{"compound": "KHg2 (110)", "space_group": "Imma", "system": "4.3 Å thin film", "method": "DFT-r2SCAN", "average nearest-neighbor distance ⟨dNN⟩ [angstrom]": 3.237, "slab thickness between the outermost nuclei [angstrom]": 3.396, "shortest interatomic distance [angstrom]": 3.090}
{"compound": "CuRh2Se4", "space_group": "I41/amd", "system": "substitutional Bi impurity at the Se site, 1 of 16 replaced", "method": "PET-MAD-S 1.6 (machine-learned potential)", "substitution energy E_sub [eV]": 1.0}
{"compound": "LaBi3Al4O12", "space_group": "Im-3m", "method": "TPSS", "remark": "doubtful", "electron effective mass [m0]": 0.37}
{"compound": "ZrO2", "system": "(001)-cut slab, approximately 8 Å thick, with Sn on the outermost Zr sites", "method": "DFT-PBEsol", "VBM depth below vacuum [eV]": 6.2}